First-principles data

r²SCAN with the gap of HSE06, with independent particles run on MgTi10WO24 (Immm), gap: HSE06, wavelength: 223, period: 90, width: 27, height: 135 finished: refractive index n of the film at 223 nm = 2.68, optical constant k of the film at 223 nm = 1.66